Computed values

Within PBE, a C-for-N substitution (CN) (next to 4 Ge) in Ge₅SiN₈ in R3̄m (1 in every 16 substituted) (remark: doubtful) is found to have a M_tot per cell of 0.120 Bohr magnetons and a maximum local spin moment of 0.031 Bohr magnetons.